A Zr atom (bonded to 4 Cl, and to O of the surface) of intact adsorbed ZrCl4 on trimethylsilylated α-cristobalite SiO<sub>2</sub>(101) (2.4 OSiMe3/nm², 2.4 OH/nm²) (areal coverage of 0.61 per square nanometer) was studied in HSE06 ΔSCF on r²SCAN+rVV10 geometries (remark: its lab check passed, but had no case like this; one of several forms of this termination; its calibration, in a metal, may not carry over; less sure for a transition metal in a compound), where its Zr 3d5/2 XPS binding energy referred to the vacuum level of the surface before adsorption and calibrated to a single measured peak equals 187.89 eV.